Computed values

With r²SCAN, we obtain for CuAl2VN4 (space group #82) a magnetic moment per atom of 0.00 μB/atom. With r²SCAN, we obtain for Pd13Be11Ga2 (space group #71) a magnetic moment per atom of 0.00 μB/atom. With r²SCAN+rVV10, we obtain for BiSb3S6 (space group #11) a magnetic moment per atom of 0.00 μB/atom. With r²SCAN, we obtain for Ti2W2Pt2C3 (space group #164) a magnetic moment per atom of 0.00 μB/atom. Calculations on RaBa3O4 (space group #221) with DFT-LDA yield a magnetic moment per atom of 0.00 μB/atom. Calculations on Pd3Cu2Au4Sn (space group #65) with r²SCAN+rVV10 yield a magnetic moment per atom of 0.00 μB/atom. With r²SCAN, we obtain for K3La2V3O12 (space group C2/c) a magnetic moment per atom of 0.00 μB/atom. Calculations on Ca3Y2Hf7In2Te5 (space group #139) with GGA-PBEsol yield a magnetic moment per atom of 0.00 μB/atom.